Dy-Ni-Zn compound DyNiZn (Pnma) by DFT-r2SCAN => E_f -0.5 eV per atom